According to PET-OMat-S (machine-learned potential), La2TiScO6 (space group P4/mmm) has a lowest optical phonon at the zone centre (negative if imaginary) of -116.1 cm⁻¹. At the DFT (PBEsol) level, ZrTa2 (space group I4/mmm) (+1.5% uniaxial strain along [001]) shows a lowest optical phonon at the zone centre (negative if imaginary) of 137.3 cm⁻¹. At the DFT (PBE) level, BaPbSn2O6 (space group P4/mmm) shows a lowest optical phonon at the zone centre (negative if imaginary) of -81.40 cm⁻¹. According to PET-MAD-S 1.6 (machine-learned potential), Hf2AuCuSi4 (space group P-4m2) has a lowest optical phonon at the zone centre (negative if imaginary) of 87.24 cm⁻¹.